Computed values

Compound	Space group	Case	Functional	Remark	Result
Co1 Cu1 Sn4	R-3m, No. 166	(11-20) surface plane, 6.6 Å slab	SevenNet-l3i5 (machine-learned potential)	-	surface energy σ 0.52 J/m2
La2 Pd1 Rh2	P4/mbm, No. 127	(100) surface plane, 7.4 Å slab	DFT-r2SCAN	-	vacuum work function 2.68 eV
Al1 As2 Ga3 Sb2	C2, No. 5	neutral vacant gallium site (site 2 of 2), 32-site supercell	DFT-HSE06	-	calculated widest gap in the density of states around E_F 0.769 eV; calculated energy separation between the highest filled and lowest empty states 0.000 eV
pyroxene-type BiGaO3	-	(001) surface plane, 14.9 Å slab	r2SCAN+SOC	-	ionization potential (IP) 5.13 eV
Nd1 O8 Sc3	Cm, No. 8	-	PBEsol+U	-	largest local magnetic moment (spin contribution) 2.843 Bohr magnetons
Au1 Hg1 K1 S2	P-1, No. 2	gold-site cadmium, substituted fraction x = 1/6	DFT-PBEsol	-	unit-cell edge length a 5.194 Å; cell parameter along the b axis 7.121 Å; c-axis lattice parameter 7.496 Å; ⟨d⟩ from the doped site to its 2 NNs 2.449 Å; relative change in volume per atom 1.177 %
Ir7 Ru9	P3m1, No. 156	ruthenium-site silver (site 1 of 9), doped with 3.7% silver	DFT-PBEsol	-	D(E) averaged from about 0.4 eV below to about 0.4 eV above E_F 0.933 states/eV per atom
MgInBi	F-43m	(110) surface, 5.0 Å film	HSEsol	-	calculated band gap 0.15 eV
Au1 P1 Sr1	Cmc2_1, No. 36	-	SevenNet-l3i5 (machine-learned potential)	-	bulk modulus K 36 GPa
B20 CoSi	-	cobalt-site titanium, substituted fraction x = 1/16	DFT-PBEsol	doubtful	substitutional energy 1.85 eV
MgPdF4	Cmmm	(010) surface, 6.7 Å film	DFT-PBEsol	-	surface energy σ 0.47 J/m2
Fe7 Mn1	I4/mmm, No. 139	(100) surface plane, 9.9 Å slab	DFT-HSE06	-	calculated band gap 0.00 eV
AgC2O2	P21/c	P substituting for C (site 2 of 2), 6.25% P	DFT-HSE06	doubtful	calculated widest gap in the density of states around E_F 1.514 eV
Ir3 Sc2 Ti2	C2/m, No. 12	-	DFT-r2SCAN	-	D(E) averaged from about 0.4 eV below to about 0.4 eV above E_F 0.396 states/eV per atom
La1 Ni4 Sn2 Y1	P-6m2, No. 187	(11-20) surface plane, 10.9 Å slab	vdW-DF	-	D(E) averaged from about 0.2 eV below to about 0.2 eV above E_F 0.834 states/eV per atom
Co4 Ir1 Zr1	F-43m, No. 216	-	DFT-PBEsol	-	D(E) averaged from about 0.4 eV below to about 0.4 eV above E_F 1.281 states/eV per atom; spin polarization around the Fermi energy -56.70 %; largest local magnetic moment (spin contribution) 1.495 Bohr magnetons
Ga2 Pt2 Sc1 Zn2	R-3m, No. 166	(0001) surface plane, 6.9 Å slab	DFT-HSE06	doubtful: it includes the strain energy of another functional's geometry	surface energy σ 1.24 J/m2
As1 Sc4 Te4	C2/m, No. 12	neutral vacant tellurium site (4-fold site), 27-site supercell	rev-vdW-DF2	-	D(E) averaged from about 0.4 eV below to about 0.4 eV above E_F 0.504 states/eV per atom
O4 Sr1 W1	C2/c, No. 15	tungsten-site germanium, substituted fraction x = 1/4	TPSSh	-	calculated widest gap in the density of states around E_F 3.725 eV; calculated energy separation between the highest filled and lowest empty states 1.178 eV; net spin magnetic moment per cell 2 Bohr magnetons; largest local magnetic moment (spin contribution) 0.613 Bohr magnetons
Cr1 S3 Th1	Pnma, No. 62	(001) surface plane, 11.7 Å slab	DFT-HSE06	not the ground state	largest local magnetic moment (spin contribution) 3.393 Bohr magnetons
NaScAs2O7	C2	neutral O vacancy (site 1 of 4), 33-atom cell	RS-DDH	-	calculated widest gap in the density of states around E_F 5.239 eV; calculated energy separation between the highest filled and lowest empty states 5.239 eV
Zr2RuZn	P4/mmm	(110) surface, 11.5 Å film	DFT-HSE06	doubtful: it includes the strain energy of another functional's geometry	surface energy σ 1.85 J/m2
Ag1 Pt3	P-6m2, No. 187	silver-site copper, substituted fraction x = 1/9	DFT-HSE06	-	substitutional energy -0.26 eV
Cd1 O3 V1	Pnma, No. 62	(100) surface plane, 7.1 Å slab	DFT-PBEsol	-	net spin moment 0.20 μB/atom
Ge4 Mo1 W1	Cmmm, No. 65	neutral vacant tungsten site, 36-site supercell	DFT-HSE06	-	D(E) averaged from about 0.4 eV below to about 0.4 eV above E_F 0.130 states/eV per atom
Co1 Pd7	Fm-3m, No. 225	neutral hydrogen interstitial, 32-site supercell	DFT-HSE06	-	D(E) averaged from about 0.4 eV below to about 0.4 eV above E_F 0.478 states/eV per atom; spin polarization around the Fermi energy -60.03 %; net spin magnetic moment per cell 19.55 Bohr magnetons; largest local magnetic moment (spin contribution) 2.592 Bohr magnetons
SrPd2Al	P63/mmc	neutral Pd-on-Al antisite, 32-atom cell, from the pure elements	DFT-PBEsol	doubtful	ΔE_f 1.11 eV
Ba2P	Fd-3m	-	PET-OMAD-S (machine-learned potential)	-	polycrystalline longitudinal sound velocity 4.136 km s⁻¹; S-wave velocity of the polycrystalline material 2.610 km s⁻¹; Debye temperature from elastic constants 237.3 K
Cd2 Mg2 Se3 Te5 Zn4	Pm, No. 6	-	PET-OMat-S+D3(BJ) (machine-learned potential)	-	Voigt–Reuss–Hill shear modulus 16.65 GPa; Young's modulus E in the Hill approximation 44.59 GPa; Γ-point frequency of the computational cell's topmost phonon branch 296.1 cm⁻¹; excess enthalpy over a mechanical mixture of R3m MgCdZn2Te4 and R3m MgCdZn2Se4 8.343 meV/atom; Poisson's ratio (Voigt–Reuss–Hill average) 0.339; polycrystalline longitudinal sound velocity 3.658 km s⁻¹
Au2 La1 Pt2	Immm, No. 71	-	DFT-HSE06	-	ΔH_f -0.64 eV/atom
Ti2MoGe2Si4	-	(001) film, about 13 Å thick (on the ordered crystal's own axes)	DFT-r2SCAN	-	vacuum work function 3.71 eV
Co4 Cu1 Ni2	P3m1, No. 156	-	DFT-r2SCAN	-	bulk modulus K 211 GPa